{"formula": "monoclinic InNbO4", "sg": "P2/c", "case": "bands: hse06, direction: fastest, kelvin: 300, field: 300, length: 50, height: 0.6", "xc": "ensemble Monte Carlo (on r2SCAN's valleys corrected by HSE06, with an input set by hand)", "remark": "with an input chosen by hand, with couplings borrowed from higher states", "longitudinal electron mobility (∥ E, Monte Carlo) [cm²/Vs]": 38}
{"formula": "RbCaIBr2", "sg": "P4mm", "xc": "r2SCAN+rVV10", "modulus of elasticity in shear [GPa]": 10, "modulus of elasticity [GPa]": 26}